DFT results

Within r²SCAN+U, with HSE06's ε∞, nickel(II) orthosilicate spinel is found to have a static relative permittivity of 8.2. When Ni2SiO4 (olivine, Pnma) is measured, the static permittivity is 7.04 (ceramic, microwave frequency, 95.7% dense, Hakki-Coleman resonator).
Ba13O12 [Immm] was studied in DFT (r2SCAN), where its minimum plasma energy over polarizations equals 1.12 eV, its second-largest principal plasma energy ħω_p as a fraction of the largest equals 0.69, its α_sol (flat surface) equals 85 %, its quasi-static Q_LSPR (−ε1/ε2) at 1550 nm equals 1.15, its reflectivity at 1550 nm equals 33 % and its polarization contrast in reflectance at 1550 nm equals 64 points.
BeAl3As3S [Pmn2_1] was studied in HSEsol, where its calculated Eg^dir equals 2.46 eV, its calculated E_gap with SO coupling equals 2.38 eV, its calculated density equals 3.56 g/cm³ and its decomposition energy ΔEd (compound minus competing phases) equals 84 meV atom⁻¹.
Within DFT (r2SCAN), Si3H4 [P3] is found to have a formation energy of 0.06 eV per atom.
Within DFT (r2SCAN), the (1-10) face of Mg4Zr15O34 [P-1] is found to have an ionization potential (IP) of 6.72 eV.
Within r²SCAN+rVV10, KPt2In [I-42d] is found to have a magnetic moment of 0.00 μB per atom.
Within DFT (r2SCAN), V7S13 [R3] is found to have an incompressibility of 49 GPa.
TlPb6BiNiSi6O21 [R-3] was studied in DFT (r2SCAN), where its calculated density equals 6.93 g/cm³, its decomposition energy ΔEd (compound minus competing phases) equals 22 meV atom⁻¹ and its energy of cohesion equals 5.30 eV per atom.
Within r²SCAN+rVV10, PrPd2In [Fm-3m] is found to have a second-largest principal plasma energy ħω_p as a fraction of the largest of 1, an α_sol (flat surface) of 35 %, a quasi-static Q_LSPR (−ε1/ε2) at 800 nm of 2.60, a reflectivity at 800 nm of 83 % and a polarization contrast in reflectance at 800 nm of 0 points.
HgGaAlGeAs4 [I-4] was studied in DFT (r2SCAN), where its incompressibility equals 68 GPa.
Within r²SCAN+rVV10, molybdenum(VI) oxide-II is found to have a formation energy of -2.07 eV per atom. In experiments on MoO3 (Pnma), the formation enthalpy is -180 kcal/mol.
Within DFT (r2SCAN), GePo7O16 [C2/c] is found to have a magnetic moment of 0.00 μB per atom.